Q: What does transition-state theory on ωB97M-V//r²SCAN+rVV10 give for the etch step (*O)3SiF + HF(g) + H2O(g) → (*O)2SiF2 + *OH + H2O(g) (HF breaking the Si-O back bond, with H2O as the proton's relay) on α-cristobalite SiO₂(101) with a single-silanol density of 4.9 × 10^14 cm⁻² (A = 1.63 nm² per surface cell) (remark: r2SCAN+rVV10 missed its lab check on barriers; a lower path may exist; the products lie above the transition state)?
A: The lg(k/s⁻¹) at 25 °C, reactant already adsorbed is -10.8, the lg(k/s⁻¹) at 250 °C, reactant already adsorbed is -1.4 and the lg(k/s⁻¹) at 600 °C, reactant already adsorbed is 3.6.

Task: estimate the transition-state theory on r²SCAN+rVV10 result for the reaction SiH2Cl* → SiHCl* + H* (decomposition of an adsorbed fragment; the group's H moves to a surface Si atom that is three or more bonds from its site, and its Si atom bonds to a surface Si atom that is two bonds from its site) at the two atoms of one dimer (Si-SiH2Cl and Si-Cl) on otherwise adsorbate-free Si(001) 2×1 surface with one Ge atom in the subsurface directly under the adsorption site (lateral cell area of 2.36 nm²) (remark: this method missed its lab check on barriers; a bare dimer is flat rather than buckled in some state; a lower path may exist; a spin crossing wasn't calculated; its electronic state is in doubt).
Answer: log10(k/s⁻¹) at 400 °C 6.4, log10(k/s⁻¹) at 600 °C 7.9, log10(k/s⁻¹) at 800 °C 8.8 and log10(k/s⁻¹) at 1000 °C 9.5